DFT results

DFT-r2SCAN predicts that a Ga atom (bonded to 5 O at 1.89 to 2.29 Å) in indium gallium oxide (amorphous, 1 In per 5 Ga) (defect-free, quenched sample 8) (remark: such values missed their lab check; a learned potential made the glass) has a ⁷¹Ga quadrupolar coupling constant C_Q of -14.5 MHz and a η_Q of 0.31.